DFT results

Within DFT-r2SCAN, Nb5Te4 (I4/m) is found to have a magnetic moment of 0.0 Bohr magnetons per atom. Within DFT-HSE06, RbGaO2 (Pbca) is found to have a magnetic moment of 0.0 Bohr magnetons per atom. AuAsTe (C2/m, monoclinic) was studied in r²SCAN+rVV10, where its magnetic moment equals 0.0 Bohr magnetons per atom. Within DFT-r2SCAN, Ag2GaTe3 (Cc, monoclinic) is found to have a magnetic moment of 0.0 Bohr magnetons per atom. AgZnInS3 (Cm, monoclinic) was studied in DFT-r2SCAN, where its magnetic moment equals 0.0 Bohr magnetons per atom. Within r²SCAN+rVV10, NaSn2S3 (Immm, orthorhombic) is found to have a magnetic moment of 0.0 Bohr magnetons per atom. Y3InC (Pm-3m, cubic) was studied in r²SCAN+rVV10, where its magnetic moment equals 0.0 Bohr magnetons per atom. Pd6AgHg5 (P2/m) was studied in DFT-r2SCAN, where its magnetic moment equals 0.0 Bohr magnetons per atom. Pu8P4HCl8 (R3m, rhombohedral) was studied in r²SCAN+rVV10 (remark: the magnetic order is undecided), where its magnetic moment equals 0.0 Bohr magnetons per atom. SrGa2S4 (Cccm) was studied in r²SCAN+rVV10, where its magnetic moment equals 0.0 Bohr magnetons per atom. Within r²SCAN+rVV10, CaPdIn4 (Cmcm, orthorhombic) is found to have a magnetic moment of 0.0 Bohr magnetons per atom. La3Ag4Si4 (Immm, orthorhombic) was studied in DFT-r2SCAN, where its magnetic moment equals 0.0 Bohr magnetons per atom. Within r²SCAN+rVV10, orthorhombic barium difluoride is found to have a magnetic moment of 0.0 Bohr magnetons per atom. Within r²SCAN+rVV10, Zr2PS2 (R-3m) is found to have a magnetic moment of 0.0 Bohr magnetons per atom. Within DFT-r2SCAN, RhHf7Zr8O32 (P1, triclinic) (remark: the magnetic order is undecided) is found to have a magnetic moment of 0.0 Bohr magnetons per atom. Within HSE06+D3, ordered CdSe0.2S0.8 (R3m, rhombohedral) is found to have a magnetic moment of 0.0 Bohr magnetons per atom. Within DFT-r2SCAN, InTi3N2 (P6_3/mmc, hexagonal) is found to have a magnetic moment of 0.0 Bohr magnetons per atom. Within HSEsol, lead oxymolybdate (Pb2MoO5) (C2/m, monoclinic) is found to have a magnetic moment of 0.0 Bohr magnetons per atom. Within r²SCAN+D4, SbAsS3 (Pnma, orthorhombic) is found to have a magnetic moment of 0.0 Bohr magnetons per atom. Mg15RuSi16O48 (Cm, monoclinic) was studied in DFT-r2SCAN, where its magnetic moment equals 0.0 Bohr magnetons per atom. Within r²SCAN+rVV10, TlAgTe (Pnma, orthorhombic) is found to have a magnetic moment of 0.0 Bohr magnetons per atom. Within r²SCAN+rVV10, La4P2I3 (P-3m1, trigonal) is found to have a magnetic moment of 0.0 Bohr magnetons per atom. Within DFT-r2SCAN, Ag9Ge2O8(NO3) (P1, triclinic) is found to have a magnetic moment of 0.0 Bohr magnetons per atom. Within r²SCAN+rVV10, Cs8Cu16IrV7Se32 (P1) is found to have a magnetic moment of 0.0 Bohr magnetons per atom.